{"formula": "water-induced splitting of the Si–N linkage of SiF3-NH2 (a molecular model of silicon nitride) in aqueous media", "case": "model with 3 extra explicit waters, reacting associatively in pure water", "xc": "LC-ωPBE-D3(BJ)/SMD//B3LYP-D4", "remark": "this method missed its lab check; ωB97M-V's Si-N barriers are far below those from measured etch rates", "Gibbs free energy barrier at 25 °C (largest rise from the reactants or any preceding minimum, including off-path minima) [kJ/mol]": 44.5, "base-10 logarithm of the per-bond Eyring rate (s⁻¹) in neat water at 25 °C": 5.0}
{"formula": "borosilicate glass B-O scission by H2SO4 (aqueous, cluster model B(OH)2-OSi(OH)3)", "case": "3 more waters included explicitly, 1 mol dm⁻³ etchant with its components already associated, proceeds associatively", "xc": "r2SCAN-D4/SMD//B3LYP-D4", "remark": "this method missed its lab check", "ΔG‡(25 °C, largest rise from reactants or any earlier minimum) [kJ/mol]": 55.8, "per-bond log10 TST rate (rate in s⁻¹) for 1 M preassociated etchant at T = 25 °C": 3.0}
{"formula": "the aqueous cleavage of the Ge-Ge bond of GeH3-GeH3 (a cluster model of germanium) by HF2⁻", "case": "3 further explicit waters, etchant at 1 mol/L, an alternative to the lowest path found, direct path with no adduct", "xc": "PBE0-D3(BJ)/SMD//B3LYP-D4", "remark": "this method missed its lab check; rough, as a constrained structure stands in for a saddle; ωB97M-V's barriers for Ge and SiGe are far above those from measured etch rates", "ΔG‡(25 °C, largest rise from reactants or any earlier minimum) [kJ/mol]": 152.4}
{"formula": "aqueous acid attack by H3O⁺ on cluster-modeled SiO2 (Si(OH)2F-OSi(OH)3) with hydrolytic Si-O bond rupture", "case": "microsolvated by 3 extra waters, 1 mol/L etchant, associative route", "xc": "ωB97M-V/SMD//B3LYP-D4", "remark": "this method missed its lab check; probably too high, as the hydronium must stay beside the bond", "ΔG‡(25 °C, largest rise from reactants or any earlier minimum) [kJ/mol]": 80.8, "log10 k (Eyring, per bond, k in s⁻¹, 25 °C, 1 M etchant)": -1.4, "log_10 of the per-bond second-order Eyring rate constant (M⁻¹ s⁻¹) at 25 °C in the dilute limit": -1.4}
{"formula": "aqueous cleavage of the Si-Si bond of Si(OSiH3)2(SiH3)-SiH3 (a cluster model of silicon under its native oxide) by HF", "case": "1 M etchant, 3 more waters treated explicitly, associative channel, distinct from the lowest-lying path found", "xc": "ωB97M-V/SMD//B3LYP-D4", "remark": "this method missed its lab check", "ΔG‡(25 °C, largest rise from reactants or any earlier minimum) [kJ/mol]": 85.7}
{"formula": "aqueous cleavage of the Si-O bond of Si(OSiH3)2(OH)-OSiH3 (a cluster model of SiO2) by water (helped by acetic acid)", "case": "microsolvated by 3 extra waters, 1 mol/L etchant, associative route", "xc": "r2SCAN-D4/SMD//B3LYP-D4", "remark": "this method missed its lab check", "ΔG‡(25 °C, largest rise from reactants or any earlier minimum) [kJ/mol]": 71.1, "log10 k (Eyring, per bond, k in s⁻¹, 25 °C, 1 M etchant)": 0.3}
{"formula": "neutral Ge–Si bond hydrolysis in GeF3–SiH3 (SiGe cluster model) in water", "case": "alternative associative route rather than the lowest found, in neat water with 3 additional explicit waters", "xc": "PBE0-D3(BJ)/SMD//B3LYP-D4", "remark": "this method missed its lab check; ωB97M-V's barriers for Ge and SiGe are far above those from measured etch rates", "ΔG‡(25 °C, largest rise from reactants or any earlier minimum) [kJ/mol]": 184.0}
{"formula": "OH⁻-induced splitting of the B–O bond in the borosilicate glass model B(OH)2-OSi(OH)3 under aqueous conditions", "case": "microsolvated by 3 extra waters, 1 mol/L etchant, associative route", "xc": "ωB97M-V/SMD//B3LYP-D4", "remark": "this method missed its lab check", "ΔG‡(25 °C, largest rise from reactants or any earlier minimum) [kJ/mol]": 44.3, "log10 k (Eyring, per bond, k in s⁻¹, 25 °C, 1 M etchant)": 5.0}
{"formula": "aqueous cleavage of the Si-N bond of Si(NH2)2-NH in the ring Si(NH2)2NH(SiH2NH)2 (a cluster model of silicon nitride) by HF with H3O⁺", "case": "3 more waters included explicitly, 1 mol dm⁻³ etchant with its components already associated, proceeds associatively", "xc": "LC-ωPBE-D3(BJ)/SMD//B3LYP-D4", "remark": "this method missed its lab check; probably overstates the barrier, as another protonated group would leave first; another path, with a much lower barrier, may be taken instead; ωB97M-V's Si-N barriers are far below those from measured etch rates", "ΔG‡(25 °C, largest rise from reactants or any earlier minimum) [kJ/mol]": 27.7, "per-bond log10 TST rate (rate in s⁻¹) for 1 M preassociated etchant at T = 25 °C": 7.9}
{"formula": "aqueous cleavage of the Si-O bond of Si(CH3)(OH)2-OSiH3 (a cluster model of a low-k organosilicate) by HF with acetic acid", "case": "3 more waters included explicitly, 1 mol dm⁻³ etchant with its components already associated, proceeds associatively", "xc": "r2SCAN-D4/SMD//B3LYP-D4", "remark": "this method missed its lab check", "ΔG‡(25 °C, largest rise from reactants or any earlier minimum) [kJ/mol]": 50.1, "per-bond log10 TST rate (rate in s⁻¹) for 1 M preassociated etchant at T = 25 °C": 4.0}
{"formula": "the aqueous cleavage of the Ga-O bond of Ga(OH)F(H2O)-OGa(OH)2(H2O) (a cluster model of Ga2O3) by HCl", "case": "3 further explicit waters, etchant at 1 mol/L, its parts already together, a path on which the metal first binds the new group", "xc": "LC-ωPBE-D3(BJ)/SMD//B3LYP-D4", "remark": "this method missed its lab check; the metal has fewer neighbors than in many solids, so may react far more easily than its film; the metal may hold too few waters; ωB97M-V's barriers on metals are below measured ones; forms with a further bridge, which can be much lower, were left out", "ΔG‡(25 °C, largest rise from reactants or any earlier minimum) [kJ/mol]": 44.2, "per-bond log10 TST rate (rate in s⁻¹) for 1 M preassociated etchant at T = 25 °C": 5.1}
{"formula": "the aqueous cleavage of the Ga-As bond of Ga(OH)2(H2O)-AsH2 (a cluster model of GaAs) by acid hydrolysis with H3O⁺", "case": "2 further explicit waters, etchant at 1 mol/L, hydrolysis", "xc": "LC-ωPBE-D3(BJ)/SMD//B3LYP-D4", "remark": "this method missed its lab check; the metal has fewer neighbors than in many solids, so may react far more easily than its film; the metal may hold too few waters; ωB97M-V's barriers on metals are below measured ones", "ΔG‡(25 °C, largest rise from reactants or any earlier minimum) [kJ/mol]": 56.4, "log10 k (Eyring, per bond, k in s⁻¹, 25 °C, 1 M etchant)": 2.9}
{"formula": "H3O⁺-mediated hydrolysis of the Si–N bond of the SiO_xN_y model cluster Si(NHSiH3)(OSiH3)(OH)-NHSiH3 in water", "case": "extra explicit H2O: 3, etchant: 1 M, path: second alternative to the lowest found, mechanism: associative", "xc": "ωB97M-V/SMD//B3LYP-D4", "remark": "this method missed its lab check; ωB97M-V's Si-N barriers are far below those from measured etch rates", "ΔG‡(25 °C, largest rise from reactants or any earlier minimum) [kJ/mol]": 52.9}
{"formula": "splitting of the Ge-Ge bond by aqueous F⁻ in the GeH2(OH)-GeH3 cluster representing germanium", "case": "extra explicit H2O: 3, etchant: 1 M, path: second alternative to the lowest found, mechanism: associative", "xc": "LC-ωPBE-D3(BJ)/SMD//B3LYP-D4", "remark": "this method missed its lab check; rough, as a constrained structure stands in for a saddle; ωB97M-V's barriers for Ge and SiGe are far above those from measured etch rates", "ΔG‡(25 °C, largest rise from reactants or any earlier minimum) [kJ/mol]": 141.8}
{"formula": "the aqueous cleavage of the Si-N bond of Si(NH2)2(OH)-N(SiH3)2 (a cluster model of silicon nitride) by water (helped by H3PO4)", "case": "3 further explicit waters, etchant at 1 mol/L, associative path", "xc": "ωB97M-V/C-PCM//B3LYP-D4", "remark": "this method missed its lab check; probably overstates the barrier, as another protonated group would leave first; ωB97M-V's Si-N barriers are far below those from measured etch rates", "ΔG‡(25 °C, largest rise from reactants or any earlier minimum) [kJ/mol]": 64.9, "log10 k (Eyring, per bond, k in s⁻¹, 25 °C, 1 M etchant)": 1.4}
{"formula": "reaction of the GaN model cluster Ga(OH)2(H2O)-NHGa(OH)2(H2O) with two molecules of HF in water that breaks the Ga–N bond", "case": "extra explicit H2O: 3, etchant: 1 mol/L, preassociated, pathway: metal binds incoming ligand first", "xc": "ωB97M-V/SMD//B3LYP-D4", "remark": "this method missed its lab check; rough, as its top isn't a saddle; the metal has fewer neighbors than in many solids, so may react far more easily than its film; the metal may hold too few waters; ωB97M-V's barriers on metals are below measured ones; forms with a further bridge, which can be much lower, were left out", "ΔG‡(25 °C, largest rise from reactants or any earlier minimum) [kJ/mol]": 69.9, "per-bond log10 TST rate (rate in s⁻¹) for 1 M preassociated etchant at T = 25 °C": 0.5}
{"formula": "aqueous cleavage of the Si-F bond of Si(SiH3)3-F (a cluster model of silicon after a halogen's etch) by water (helped by NH4⁺)", "case": "3 additional explicit water molecules, 1 M etchant, direct pathway without adduct formation", "xc": "PBE0-D3(BJ)/SMD//B3LYP-D4", "remark": "this method missed its lab check", "ΔG‡(25 °C, largest rise from reactants or any earlier minimum) [kJ/mol]": 81.1, "log10 k (Eyring, per bond, k in s⁻¹, 25 °C, 1 M etchant)": -1.4}
{"formula": "the aqueous cleavage of the Ge-Ge bond of GeH2(GeH3)-GeH3 (a cluster model of germanium) by NH3", "case": "3 further explicit waters, etchant at 1 mol/L, direct path with no adduct", "xc": "ωB97M-V/SMD//B3LYP-D4", "remark": "this method missed its lab check; ωB97M-V's barriers for Ge and SiGe are far above those from measured etch rates", "ΔG‡(25 °C, largest rise from reactants or any earlier minimum) [kJ/mol]": 154.5, "log10 k (Eyring, per bond, k in s⁻¹, 25 °C, 1 M etchant)": -14.3, "log_10 of the per-bond second-order Eyring rate constant (M⁻¹ s⁻¹) at 25 °C in the dilute limit": -14.3}
{"formula": "aqueous-phase Si–O bond scission in the SiO2 cluster model Si(OSiH3)2(OH)-OSiH3 by HF in the presence of acetic acid", "case": "3 additional explicit water molecules, 1 M preassociated etchant, alternative associative pathway, not the lowest path found", "xc": "PBE0-D3(BJ)/SMD//B3LYP-D4", "remark": "this method missed its lab check", "ΔG‡(25 °C, largest rise from reactants or any earlier minimum) [kJ/mol]": 54.5}
{"formula": "the aqueous oxidation of the Si-Si bond of SiH2(OH)-SiF3 (a cluster model of silicon) by HO2⁻", "case": "3 further explicit waters, etchant at 1 mol/L, multistep oxidation", "xc": "DLPNO-CCSD(T)/CBS//B3LYP-D4 plus ωB97M-V/SMD solvation", "remark": "this method missed its lab check", "ΔG‡(25 °C, largest rise from reactants or any earlier minimum) [kJ/mol]": 27.6, "log10 k (Eyring, per bond, k in s⁻¹, 25 °C, 1 M etchant)": 8.0}
{"formula": "H2O2-induced Ge–N bond breaking without O–O dissociation at an oxidized germanium nitride surface in water (cluster model: Ge(OH)3-NHGe(OH)3)", "case": "microsolvated by 3 extra waters, 1 mol/L etchant, associative route", "xc": "ωB97M-V/SMD//B3LYP-D4", "remark": "this method missed its lab check", "ΔG‡(25 °C, largest rise from reactants or any earlier minimum) [kJ/mol]": 57.7, "log10 k (Eyring, per bond, k in s⁻¹, 25 °C, 1 M etchant)": 2.7, "log_10 of the per-bond second-order Eyring rate constant (M⁻¹ s⁻¹) at 25 °C in the dilute limit": 2.7}
{"formula": "Si–Br bond-breaking reaction in water between HF and the Si(SiH3)3–Br cluster model of halogen-etched Si", "case": "no further explicit waters, etchant at 1 mol/L, direct path with no adduct", "xc": "PBE0-D3(BJ)/SMD//B3LYP-D4", "remark": "this method missed its lab check", "ΔG‡(25 °C, largest rise from reactants or any earlier minimum) [kJ/mol]": 153.2, "log10 k (Eyring, per bond, k in s⁻¹, 25 °C, 1 M etchant)": -14.1}
{"formula": "rupture of the Si–N bond of Si(NHSiH3)(OSiH3)(OH)-NHSiH3 (a model cluster for silicon oxynitride) by a water molecule with the aid of H3PO4 in aqueous solution", "case": "microsolvated by 3 extra waters, 1 mol/L etchant, associative route", "xc": "r2SCAN-D4/SMD//B3LYP-D4", "remark": "this method missed its lab check; ωB97M-V's Si-N barriers are far below those from measured etch rates", "ΔG‡(25 °C, largest rise from reactants or any earlier minimum) [kJ/mol]": 47.9, "log10 k (Eyring, per bond, k in s⁻¹, 25 °C, 1 M etchant)": 4.4}
{"formula": "aqueous-phase water attack that breaks the Si-O bond of the Si oxynitride model cluster Si(OSiH3)2(NH2)-OSiH3", "case": "model with 3 extra explicit waters, reacting associatively in pure water", "xc": "r2SCAN-D4/SMD//B3LYP-D4", "remark": "this method missed its lab check", "ΔG‡(25 °C, largest rise from reactants or any earlier minimum) [kJ/mol]": 73.4, "base-10 logarithm of the per-bond Eyring rate (s⁻¹) in neat water at 25 °C": -0.1}
{"formula": "the aqueous cleavage of the Si-C bond of Si(OH)3-CH3 (a cluster model of a low-k organosilicate) by OH⁻ with N(CH3)4⁺", "case": "3 further explicit waters, etchant at 1 mol/L, its parts already together, associative path", "xc": "r2SCAN-D4/SMD//B3LYP-D4", "remark": "this method missed its lab check; B3LYP-D4 and ωB97M-V disagree, so the saddle may be misplaced", "ΔG‡(25 °C, largest rise from reactants or any earlier minimum) [kJ/mol]": 131.4, "per-bond log10 TST rate (rate in s⁻¹) for 1 M preassociated etchant at T = 25 °C": -10.2}
{"formula": "oxidative attack of HO2⁻ on the Si–Si bond of the SiH2(SiH3)–SiH3 cluster model of Si in water", "case": "pathway other than the lowest located, oxidation via two or more elementary steps, 3 additional waters treated explicitly, 1 molar etchant", "xc": "DLPNO-CCSD(T)/CBS//B3LYP-D4 plus ωB97M-V/SMD solvation", "remark": "this method missed its lab check", "ΔG‡(25 °C, largest rise from reactants or any earlier minimum) [kJ/mol]": 51.5}
{"formula": "the aqueous cleavage of the B-O bond of [B(OH)F2-OSiH3]⁻ (a cluster model of borosilicate glass) by F⁻", "case": "3 further explicit waters, etchant at 1 mol/L, an alternative to the lowest path found, direct path with no adduct", "xc": "PBE0-D3(BJ)/SMD//B3LYP-D4", "remark": "this method missed its lab check; continuum solvation is poor at so high a charge", "ΔG‡(25 °C, largest rise from reactants or any earlier minimum) [kJ/mol]": 152.6}
{"formula": "the aqueous cleavage of the Si-Si bond of Si(SiH3)(OH)2-SiH3 (a cluster model of silicon) by water (helped by H3PO4)", "case": "3 further explicit waters, etchant at 1 mol/L, direct path with no adduct", "xc": "ωB97M-V/SMD//B3LYP-D4", "remark": "this method missed its lab check", "ΔG‡(25 °C, largest rise from reactants or any earlier minimum) [kJ/mol]": 93.5, "log10 k (Eyring, per bond, k in s⁻¹, 25 °C, 1 M etchant)": -3.6, "log_10 of the per-bond second-order Eyring rate constant (M⁻¹ s⁻¹) at 25 °C in the dilute limit": -3.6}
{"formula": "F⁻ attack on a GeH3-SnH3 cluster representing GeSn with Ge–Sn bond rupture in aqueous medium", "case": "3 additional explicit water molecules, 1 M etchant, direct pathway without adduct formation", "xc": "r2SCAN-D4/SMD//B3LYP-D4", "remark": "this method missed its lab check", "ΔG‡(25 °C, largest rise from reactants or any earlier minimum) [kJ/mol]": 131.4, "log10 k (Eyring, per bond, k in s⁻¹, 25 °C, 1 M etchant)": -10.2}
{"formula": "combined attack of HF(aq) and H3O⁺(aq) that cleaves the Si–N bond in silicon nitride modeled as the cluster Si(NH2)F2-NHSiH3", "case": "3 more waters included explicitly, 1 mol dm⁻³ etchant with its components already associated, proceeds associatively", "xc": "PBE0-D3(BJ)/SMD//B3LYP-D4", "remark": "this method missed its lab check; probably overstates the barrier, as another protonated group would leave first; ωB97M-V's Si-N barriers are far below those from measured etch rates", "Gibbs free energy barrier at 25 °C (largest rise from the reactants or any preceding minimum, including off-path minima) [kJ/mol]": 47.6, "per-bond log10 TST rate (rate in s⁻¹) for 1 M preassociated etchant at T = 25 °C": 4.5}
{"formula": "Ge–Te bond oxidation in GeH2(OH)-TeGeH3 (GeTe cluster model) by aqueous Br2", "case": "multistep oxidation in 1 M etchant with 3 extra explicit solvent waters", "xc": "ωB97M-V/C-PCM//B3LYP-D4", "remark": "this method missed its lab check; rough, as its top isn't a saddle", "ΔG‡(25 °C, largest rise from reactants or any earlier minimum) [kJ/mol]": 54.9, "log10 k (Eyring, per bond, k in s⁻¹, 25 °C, 1 M etchant)": 3.2}
{"formula": "aqueous cleavage of the Si-H bond of Si-H on the dimer of a nine-atom cage cut from Si(100) and capped with H (a cluster model of silicon) by F⁻", "case": "microsolvated by 3 extra waters, 1 mol/L etchant, associative route", "xc": "LC-ωPBE-D3(BJ)/SMD//B3LYP-D4", "remark": "this method missed its lab check; B3LYP-D4 and ωB97M-V disagree, so the saddle may be misplaced; a lower path may exist", "ΔG‡(25 °C, largest rise from reactants or any earlier minimum) [kJ/mol]": 166.4, "log10 k (Eyring, per bond, k in s⁻¹, 25 °C, 1 M etchant)": -16.4}